Al0.67Sc0.33N (wurtzite), La content 16.7% of cation sites, (0001) growth plane, 0% biaxial strain, disorder represented by a single quasi-random Al24Sc16La8N48 supercell; r2SCAN (remark: the same calculation in r2SCAN+rVV10 missed its lab check); ordinary component of the high-frequency dielectric tensor, E ⊥ c: 5.80; ion-clamped dielectric constant parallel to c: 5.91
NaCu4S4 [P-3m1], r2SCAN structure; PBEsol + Boltzmann transport with a constant relaxation time (remark: the same calculation in r2SCAN missed its lab check on Hall coefficients for a constant mean free path; so anisotropic that a polycrystal's value can lie far from the mean; numerically unsure, as it hardly conducts in one direction); low-field Hall coefficient R0 for H ∥ a at T = 295 K: 10.1 ×10⁻¹⁰ m³/C; low-field ordinary RH (295 K, H ∥ c): 10.7 ×10⁻¹⁰ m³/C; direction-averaged initial slope dρ_H/dB of the ordinary Hall resistivity at 295 K (negative if electron-like): 10.3 ×10⁻¹⁰ m³/C
reaction Al(C2H5)2(hfac)* → Al(C2H5)2* + hfac* on Al-terminated θ-CuAl2(001), hfac: hexafluoroacetylacetonate; optB88-vdW//rev-vdW-DF2 (remark: this method puts whole depositions too far uphill; the surface itself rearranges); reaction energy with each species adsorbed separately: 0.31 eV
TiN(100) (clean surface), O atom (bonded to H and O; donating an H bond to N) of intact adsorbed H2O2, adsorbed at a surface density of 0.86 × 10¹⁴ per cm²; r2SCAN on r2SCAN+rVV10 geometries (remark: at best metastable, as a reacted form is lower); initial-state Bader charge of O (no core hole): -0.64 e; atoms-in-molecules (AIM) charge on O with the core vacancy present and its charge counted: -0.60 e; increase in the adsorbate's Bader electron population with the core hole (an overestimate of the charge transfer): 0.99
silicon (Si), Cd_{Si}, charge 0, spin 1, about C3v symmetry, nucleus: Si with 4 Si at 2.36 Å, 3.73 Å from the atom with the most spin, mean of 6 alike; PBEsol on HSE06 geometries (remark: the ground state is unsure; the isotropic part lacks core polarization); Fermi-contact hyperfine coupling a for silicon-29: -7.24 MHz; axial component b of the ²⁹Si hyperfine tensor (A∥ = a + 2b): -2.14 MHz
H_i in a-In-Ga-Zn-O (In:Ga:Zn = 3:1:2), 168-atom model no. 7, EF = E_CBM, chemical potential from ½H2; DD-PBE0 (remark: a learned potential made the glass; not checked against measurements); min. E_f over sites (charge state +1): -0.99 eV; defect formation energy at the lowest-energy site (q = -1, only the hydride counted for q = -1): 0.13 eV
amorphous Ga-Zn oxide (Ga:Zn = 5:1), Ga atom (with a share of the trapped electrons; neighbours O at 1.86, 1.95 and 1.96 Å; H at 1.90 Å; nearest metal Ga at 2.48 Å; 1.52 Å from the defect) at an O vacancy holding one H (charge -1; as H on metal; the missing O was bonded to 3 Ga; nearest metals Ga at 1.5 Å, Ga at 1.7 Å, Ga at 2.1 Å, Ga at 3.2 Å and Ga at 3.4 Å); r2SCAN (remark: such values missed their lab check; a learned potential made the glass; metals trap two of the electrons, and in HSE06 such forms are almost never as stable as charge +1; the sign means little, as η is near 1); C_Q (e²qQ/h) of ⁷¹Ga: 23.2 MHz; EFG asymmetry parameter η: 0.87
interstitial Pb solute atom in hydrogenated amorphous silicon carbonitride SiCN:H (39% H), for q = 0, averaged over cells with only the lowest-energy site of each counted; PBEsol on r2SCAN geometries (remark: not checked against measurements; the glass is a bond-switching model); solution energy with respect to elemental bulk Pb: 1.41 eV; solution energy relative to an isolated Pb atom: -1.94 eV
the gas-phase dissociative electron attachment e⁻ + TaF3Cl2 → TaF2Cl2⁻ + F; CCSD(T)//ωB97X-D3(BJ) (remark: not checked against measurements); thermochemical threshold at 0 K: 3.63 eV
NiSi(010) slab with one F atom substituted at the Si site 5.0 Å below its Ni/Si-terminated surface, lattice parameters b < a < c; RPBE on rescaled rev-vdW-DF2 geometries (remark: the same calculation in rev-vdW-DF2 missed its lab check on pure metals); substitution energy ΔE_sub (F source: HF gas minus 0.5 H2, Si sink: solid Si): 2.96 eV
C [Fd-3m], interstitial Fe, charge +1, 1 unpaired electron, no free-carrier scattering, 1e20 defects/cm³; HSE06 (partly with r2SCAN force constants) + T-matrix and Boltzmann transport (remark: the same calculation in r2SCAN missed its lab check on dopants that give free carriers; leaves out scattering by the defect's spin or reorientation; from a small supercell, whose images affect the defect strongly); average phonon-defect scattering rate at 4 THz due to force-constant changes only: 5.9 ns⁻¹; average phonon-defect scattering rate at 6 THz due to force-constant changes only: 65 ns⁻¹; average phonon-defect scattering rate at 8 THz due to force-constant changes only: 390 ns⁻¹; average phonon-defect scattering rate at 12 THz due to force-constant changes only: 180 ns⁻¹; average phonon-defect scattering rate at 16 THz due to force-constant changes only: 190 ns⁻¹; average phonon-defect scattering rate at 24 THz due to force-constant changes only: 200 ns⁻¹
reaction CH3C* → CH3* + C* on Si-terminated ZrSi2(021) (axes c < a < b); RPBE//rev-vdW-DF2 (remark: not checked against measurements); reaction energy with each species adsorbed separately: -0.34 eV
dried amorphous SiO2 surface with strained, exposed Si and a free OH density of 1.4 nm⁻², O atom (in C3H5O2; bonded to C) of reacted EtCOOH (split into C3H5O2 (on Si) and H (on O)), adsorbed at a surface density of 0.69 × 10¹⁴ per cm²; r2SCAN+rVV10 (remark: one small patch, and a learned potential made the glass; the surface is metastable, as it has a lower form; other products may be lower); interatomic distance between bonded O and C atoms: 1.21 Å; height above the topmost non-hydrogen atom of the adsorbate-free surface: 0.3 Å
polar orthorhombic (Pca21) HfO2 with La on 6.25% of the cation sites, compensating vacancies on 1.56% of the O sites and uncompensated vacancies on 3.12% of the O sites, stress-free, one quasi-random Hf30La2O61 cell; PBEsol (remark: not checked against measurements; the gap is narrow, which makes responses unsure); mean strain-clamped static permittivity, electronic plus ionic: 25.1; ⟨ε∞⟩: 6.34; εa at fixed strain (static, long axis): 21.9; εb at fixed strain (static): 27.6; static dielectric constant along the polar c axis at fixed strain: 25.9
SiC(ads) → C(ads) + Si(ads) on Ru(10-15); r2SCAN+rVV10//rev-vdW-DF2 (remark: the same calculation in rev-vdW-DF2 missed its lab check); activation energy from the adsorbed reactant: 0.14 eV
freestanding (-111)-oriented monoclinic ZrO2 (P21/c) thin film with a thickness of 5 cation layers, each face with 2 O exchanged for NH per 44 Å²; r2SCAN+rVV10 (remark: not checked against measurements); mean bond distance from surface N to its 4 nearest-neighbor cations: 2.15 Å; average Bader charge on surface N atoms bonded to 4 cations: -1.69 e; average metal–NH2 bond length of surface μ_2-NH2: 2.29 Å; average q_Bader of surface NH2 bound to 2 cations: -0.62 e; mean bond distance from surface O to its 3 nearest-neighbor cations: 2.16 Å; average Bader charge on surface O atoms bonded to 3 cations: -1.34 e